First-principles data

Task: estimate the SevenNet-0 (machine-learned potential) result for PbB2GeO6 (R-3) (-1.5% isotropic strain within the (0001) plane).
Answer: strain energy E_s 3.585 meV/atom and average in-plane stress (tensile positive) -3.314 GPa